Simulation summary

r²SCAN+U+rVV10 run on FeSeBr7 [Pc] finished: single-crystal elastic constant C46 = 2.5 GPa
DFT (r2SCAN) run on Cs(NH3)NH2 [Pnma] finished: shear modulus μ = 6.4 GPa, modulus of elasticity = 16.7 GPa, negative ratio of transverse to axial strain = 0.30, ρ_calc = 2.91 g/cc, bulk modulus = 13.7 GPa, universal elastic anisotropy (A_U) = 0.55